Simulation summary

formula, symmetry, case, experiment, functional, remark, result
Al3 V2, C2/m, "neutral Al-on-vanadium antisite defect (Al_V), supercell size: 30 atoms", -, DFT (LDA), -, density of states N(E) averaged over approximately E_F ± 0.4 eV 0.521 states/eV per atom
Ca2 Fe1 N2, C2/m, "(001) surface, 11.2 Å slab", -, DFT-PBEsol, not the ground state, ionization energy 1.68 eV
ZnAl₂Se₄ (zinc aluminum selenide), I4₁/amd, -, "ZnAl2Se4 (I-4): band gap 3.5 eV (single crystal, 298 K)", DFT-PBEsol, -, calculated largest E_g near the Fermi energy 1.505 eV; calculated HOMO-LUMO energy gap ΔE_HL 1.505 eV
AgBC4N4, P-43m, "As substituting for C, 1 in 16", -, DFT-PBEsol, -, mean nearest-neighbor distance d_NN of the dopant site 1.611 angstrom; per-atom volume change ΔV/V_0 3.893 %